Computed values

| compound | space group | functional | result |
|---|---|---|---|
| K-Au-Bi compound K4AuBi | C2/c, no. 15 | DFT (r2SCAN) | average QTAIM charge of K 0.72 e; average QTAIM charge of Au -0.89 e; average QTAIM charge of Bi -1.99 e |
| Rb2KPuCl6 (rubidium potassium plutonium chloride) | P21/c, no. 14 | hybrid DFT (HSE06) | theoretical VBM–CBM gap 3.74 eV |
| VRh6Al | P4/mmm | DFT (r2SCAN) | electric field gradient Vzz at V -1.92 ×10²¹ V/m²; EFG asymmetry parameter η at the V site 0.00; abs(CQ) for V 2.42 MHz; max. NQR freq. (V) 0.518 MHz; electric field gradient Vzz at Al 0.27 ×10²¹ V/m²; EFG asymmetry parameter η at the Al site 0.00 |
| MgIn6Bi | C2/m | DFT (r2SCAN) | volume-specific absorption cross-section σ_abs/V of a small sphere in H₂O (400–700 nm) 9.0 μm²/μm³; volume-specific absorption cross-section σ_abs/V of a small sphere in H₂O (700–1350 nm) 2.1 μm²/μm³ |